When ordered Cs<sub>0.5</sub>Rb<sub>0.5</sub>PbCl<sub>1.5</sub>I<sub>0.5</sub>Br (Pmm2, no. 25) is calculated with DFT (PBEsol), the mean interatomic distance between rubidium and its 10 nearest neighbouring atoms is 3.985 Å.